Simulation summary

Task: estimate the GGA-PBEsol result for the Mo2 cluster on a (101)-oriented α-cristobalite SiO2 substrate with NH2 at an areal density of 4.9 nm⁻² (unreacted with the surface) (remark: the same calculation in r2SCAN+rVV10 missed its lab check; may include a change of the surface itself; the surface is metastable, as it has a lower form).
Answer: energy of the heaped or upright form less the flat-lying form 0.03 eV

Q: What does rev-vdW-DF2 give for Cu_4 cluster on the clean MgO(100) surface (unreacted with the surface) (remark: the same calculation in r2SCAN+rVV10 missed its lab check; the flat form isn't level)?
A: The energy of the heaped or upright form less the flat-lying form is -0.16 eV.

Task: estimate the r2SCAN+rVV10 result for Ta6 cluster on Cu(111) (unreacted with the surface) (remark: this method missed its lab check; a larger cell may hold a lower, longer shape).
Answer: energy of the heaped or upright form less the flat-lying form -0.57 eV

Q: What does rev-vdW-DF2 give for a 3-atom Ag cluster on clean beta-phase Si3N4(0001) (unreacted with the surface) (remark: the same calculation in r2SCAN+rVV10 missed its lab check; the surface is metastable, as it has a lower form; the flat form isn't level)?
A: The energy of the heaped or upright form less the flat-lying form is 1.01 eV.

Q: What does RPBE give for a 3-atom Bi cluster on W(110) (unreacted with the surface) (remark: the same calculation in r2SCAN+rVV10 missed its lab check)?
A: The energy of the heaped or upright form less the flat-lying form is 3.01 eV.

Task: estimate the GGA-PBEsol result for Ti_6 cluster supported on a MoS2 monolayer (unreacted with the surface) (remark: the same calculation in r2SCAN+rVV10 missed its lab check; rests on an intact structure that is metastable against reacting with the surface).
Answer: energy of the heaped or upright form less the flat-lying form 0.10 eV

Q: What does r2SCAN+rVV10 give for a 6-atom W cluster on clean beta-phase Mo2N(001) (unreacted with the surface) (remark: this method missed its lab check; rests on an intact structure that is metastable against reacting with the surface; the slab's magnetism may be an artefact)?
A: The energy of the heaped or upright form less the flat-lying form is -0.23 eV.

Q: What does RPBE give for Al4 cluster on Co(0001) (unreacted with the surface) (remark: the same calculation in r2SCAN+rVV10 missed its lab check; a larger cell may hold a lower, longer shape)?
A: The energy of the heaped or upright form less the flat-lying form is 0.85 eV.

Task: estimate the RPBE result for a 6-atom gold nucleus on clean θ-TaN(0001) (Ta-terminated) (unreacted with the surface) (remark: the same calculation in r2SCAN+rVV10 missed its lab check; a larger cell may hold a lower, longer shape).
Answer: energy of the heaped or upright form less the flat-lying form 0.82 eV

Task: estimate the GGA-PBEsol result for W_4 cluster supported on a WS2 monolayer (unreacted with the surface) (remark: the same calculation in r2SCAN+rVV10 missed its lab check; rests on an intact structure that is metastable against reacting with the surface).
Answer: energy of the heaped or upright form less the flat-lying form -1.49 eV

Q: What does HSE06+D3(BJ)//r2SCAN+rVV10 give for Cu 4-atom cluster on dimerized Si(100)-(2×1) carrying a single Cl on every dimer atom (unreacted with the surface) (remark: the same calculation in r2SCAN+rVV10 missed its lab check; an atom lies within the surface; rests on an intact structure that is metastable against reacting with the surface; the flat form isn't level)?
A: The energy of the heaped or upright form less the flat-lying form is -0.18 eV.

Task: estimate the GGA-PBEsol result for the m-HfO2(-111)-supported Ru_4 cluster (bare support) (unreacted with the surface) (remark: the same calculation in r2SCAN+rVV10 missed its lab check).
Answer: energy of the heaped or upright form less the flat-lying form -0.03 eV

Task: estimate the GGA-PBEsol result for Ru_3 cluster on the clean TiN(100) surface (unreacted with the surface) (remark: the same calculation in r2SCAN+rVV10 missed its lab check).
Answer: energy of the heaped or upright form less the flat-lying form 1.07 eV

Task: estimate the HSE06+D3(BJ)//r2SCAN+rVV10 result for a 6-atom tin nucleus on the clean α-Al2O3(0001) surface (unreacted with the surface) (remark: the same calculation in r2SCAN+rVV10 missed its lab check; the program warned about an electronic state; the flat form isn't level).
Answer: energy of the heaped or upright form less the flat-lying form -0.31 eV

Task: estimate the RPBE result for a 6-atom Ag cluster on Ru(0001), with a full layer of H in fcc hollows (unreacted with the surface) (remark: the same calculation in r2SCAN+rVV10 missed its lab check).
Answer: energy of the heaped or upright form less the flat-lying form -0.37 eV

Task: estimate the r2SCAN+rVV10 result for an adsorbed Pt4 cluster on otherwise adsorbate-free wurtzite ZnO(10-10) (unreacted with the surface) (remark: this method missed its lab check; rests on an intact structure that is metastable against reacting with the surface; the flat form isn't level).
Answer: energy of the heaped or upright form less the flat-lying form -0.14 eV